Calculated properties

ferroelectric orthorhombic (Pca2_1) Hf0.5Zr0.5O2(111) sandwiched between short-circuited Rh(111) electrodes, 6 cation planes thick, ordered alloy, fcc Rh strained to fit the film, abrupt single-domain model, polarization counted from cubic fluorite, with 1 O added for each outermost cation at its top interface, polarized away from the top interface, at the interface that the polarization points away from; r2SCAN+rVV10 (remark: not checked against measurements; the film reconstructed here); interplanar distance from the film's interfacial cation layer to the nearest electrode plane: 3.50 angstrom; buckling Δz of the first electrode plane: 0.28 angstrom; Bader charge per unit area of the electrode half nearer the interface: 7.01 e/nm²; average Bader charge of the film's outermost O atoms: -1.02 e; Δz_max of the film's O beyond its outermost cations: 2.40 angstrom
shorted ferroelectric capacitor with P4mm PbTiO3(001) meeting the terminal Ru plane of RuAl(001) at both interfaces, 16 cation planes thick, ending in TiO2 below and PbO above, CsCl-type RuAl strained to fit the film, abrupt single-domain model, polarized away from the top interface, at the interface that the polarization points away from; r2SCAN+rVV10 (remark: not checked against measurements; the electrode is strained by up to 8.0%); interplanar distance from the film's interfacial cation layer to the nearest electrode plane: 2.54 angstrom; buckling Δz of the first electrode plane: 0.40 angstrom; Bader charge per unit area of the electrode half nearer the interface: 1.67 e/nm²; average Bader charge of the film's outermost O atoms: -1.08 e; Δz_max of the film's O beyond its outermost cations: 0.47 angstrom
w-ZnO(0001) capacitor (Cu(111) electrodes, shorted, V = 0), 8 cation planes thick, fcc Cu strained to fit the film, abrupt single-domain model, at the interface that the polarization points away from; r2SCAN+rVV10 (remark: not checked against measurements); interplanar distance from the film's interfacial cation layer to the nearest electrode plane: 2.65 angstrom; buckling Δz of the first electrode plane: 0.23 angstrom; Bader charge per unit area of the electrode half nearer the interface: 3.14 e/nm²; average Bader charge of the film's outermost O atoms: -1.22 e; Δz_max of the film's O beyond its outermost cations: 0.70 angstrom
shorted metal/Al0.67Sc0.33N/metal structure ((0001)-oriented wurtzite film, Ru(0001) electrodes), 8 cation planes thick, ordered alloy with zigzag chains of the rarer cation, hcp Ru strained to fit the film, abrupt single-domain model, with 1/3 N added for each outermost cation at its top interface, polarized away from the top interface, at the interface that the polarization points toward; r2SCAN+rVV10 (remark: not checked against measurements); interplanar distance from the film's interfacial cation layer to the nearest electrode plane: 2.54 angstrom; buckling Δz of the first electrode plane: 0.20 angstrom; Bader charge per unit area of the electrode half nearer the interface: -4.14 e/nm²; average Bader charge of the film's outermost N atoms: -2.20 e; Δz_max of the film's N beyond its outermost cations: -0.41 angstrom